Computed values

* C₁₀H₆Tl₂F₄N₄ [C2/m], under an applied pressure of 3 GPa: PBEsol+D3(BJ) electron effective mass 1.52 m₀
* C₈NbSi₄TaW₂ [Cm]: DFT-PBEsol cell volume per atom 11.8 A^3/atom
* Zr4Pd5In [P4/mmm], +2% uniaxial strain along [110]: r2SCAN+D3(BJ) DOS near E_F (about ±0.2 eV) 0.880 states/eV per atom
* Ag₆PSbSe₆ [R3]: PBEsol+D3(BJ) electron effective mass 0.37 m₀